First-principles data

According to r²SCAN, AlP (F-43m) with a substitutional tellurium concentration of 1.5×10²¹ cm⁻³ (6.25% of the phosphorus sublattice) (neutral dopants arranged periodically, fixed undoped r2SCAN cell, without spin-orbit interaction) (remark: not checked against measurements) has an electron Fermi energy (E_F − E_c) from the unperturbed host band structure at the same carrier concentration of 0.517 eV and a D(E_F) for rigid bands of the pure host at matched electron density of 5.4e+21 per eV per cm³.
According to r²SCAN, wurtzite CdSe (P63mc) with Al on 6.25% of the Cd sites (1.1×10²¹ cm⁻³) (periodic array of neutral dopants, at the undoped r2SCAN+rVV10 lattice, no spin-orbit coupling) (remark: not checked against measurements; the Fermi level is uncertain) has a Fermi level position above the CBM of 1.476 eV.
According to LAK on r2SCAN geometries, Nb_Ti-doped cubic SrTiO₃ (Pm-3m) at 12.5% Ti-site occupancy (2.1×10^21 cm^-3) (neutral dopants arranged periodically, fixed undoped r2SCAN cell, without spin-orbit interaction) (remark: not checked against measurements; forms that distort the whole host were lower) has a Fermi energy measured from the bottom of the conduction band in the dopant-free host with as many added electrons and a uniform neutralizing background of 0.221 eV.
At the TASK on r2SCAN geometries level, ZnO (P63mc) with Bi on 6.25% of the Zn sites (2.6×10²¹ cm⁻³) (periodic array of neutral dopants, at the undoped r2SCAN lattice, no spin-orbit coupling) (remark: not checked against measurements) shows an electron Fermi energy (E_F − E_c) from the unperturbed host band structure at the same carrier concentration of 1.711 eV and a D(E_F) for rigid bands of the pure host at matched electron density of 3.2e+21 per eV per cm³.
At the r²SCAN level, heavily doped InSb (F-43m) with 3.12% substitution of In by Sn ([Sn] = 4.5×10²⁰ cm⁻³) (neutral dopants in a periodic supercell, lattice constants fixed at the undoped r2SCAN+rVV10 values, without SOC) (remark: not checked against measurements; the sampled k-points may miss some valleys) shows a Fermi energy measured from the bottom of the conduction band in the dopant-free host with as many added electrons and a uniform neutralizing background of 0.938 eV.
At the TASK on r2SCAN geometries level, SnO₂:P (P42/mnm, 2.08% of Sn sites, [P] = 5.7×10²⁰ cm⁻³) (neutral dopants arranged periodically, fixed undoped r2SCAN cell, without spin-orbit interaction) (remark: not checked against measurements) shows an electron Fermi energy (E_F − E_c) from the unperturbed host band structure at the same carrier concentration of 0.827 eV and a D(E_F) for rigid bands of the pure host at matched electron density of 1.2e+21 per eV per cm³.
According to r²SCAN, heavily doped CdTe (F-43m) with 3.12% substitution of Te by I ([I] = 4.5×10²⁰ cm⁻³) (neutral dopants in a periodic supercell, lattice constants fixed at the undoped r2SCAN+rVV10 values, without SOC) (remark: not checked against measurements; the sampled k-points may miss some valleys) has a Fermi energy measured from the bottom of the conduction band in the dopant-free host with as many added electrons and a uniform neutralizing background of 1.006 eV.
According to LAK on r2SCAN geometries, the Ia-3 phase of In₂O₃ with cerium incorporated at 3.12% of its indium sites (9.5×10²⁰ dopants per cm³) (dopants: neutral and periodic, site neighbors: 6 O, lattice: undoped r2SCAN, site symmetry: 2, SOC: off) (remark: not checked against measurements; another form is close in energy, and other methods may prefer it; dopant states pin the Fermi level, so the carrier count is an estimate) has a Fermi level position above the CBM of 0.635 eV.
At the r2SCAN on r2SCAN+rVV10 geometries level, 2H-MoSe2 (P63/mmc) with Cl on 1.56% of the Se sites (5.0×10²⁰ cm⁻³) (bulk layered crystal, periodic array of neutral dopants, at the undoped r2SCAN+rVV10 lattice, site symmetry 3m, no spin-orbit coupling) (remark: not checked against measurements; another form is close in energy, and other methods may prefer it) shows an electron Fermi energy (E_F − E_c) from the unperturbed host band structure at the same carrier concentration of 0.110 eV and a D(E_F) for rigid bands of the pure host at matched electron density of 7.2e+21 per eV per cm³.
At the r²SCAN level, In2O3 (Ia-3) with Ta on 1.56% of the In sites (4.8×10²⁰ cm⁻³) (periodic array of neutral dopants, site beside 6 O, at the undoped r2SCAN lattice, site symmetry 2, no spin-orbit coupling) (remark: not checked against measurements; another form is close in energy, and other methods may prefer it) shows a Fermi energy measured from the bottom of the conduction band in the dopant-free host with as many added electrons and a uniform neutralizing background of 1.212 eV.